{"compound": "Mn_Al substitution at the CSL Σ7 (321)[-111] symmetric tilt boundary in RuAl (CsCl structure)", "system": "solute on the Al site 2.9 Å away from the interface plane, boundary area of 1.00 nm² per solute atom", "method": "r2SCAN", "remark": "not checked against measurements", "segregation energy from a substitutional site in bulk RuAl (negative if bound) [eV]": 0.00}